Simulation summary

CuHg2GaS4 (Fmm2) by r2SCAN meta-GGA -> ρ_calc 6.222 g/cm³, average nearest-neighbor distance ⟨dNN⟩ 2.372 angstrom
cubic Ni2GaS4 (Fd-3m, #227) by OFR2 -> volume per atom 16.2 Å^3/atom
rhombohedral ordered Ge0.8Si0.2C (R3m, #160) by rev-vdW-DF2 -> volume per atom 12.7 Å^3/atom
monoclinic Cd6STe5 (C2/m, #12) by r2SCAN meta-GGA (remark: doubtful: it includes the strain energy of another functional's geometry) -> formation energy from the elements -0.41 eV per atom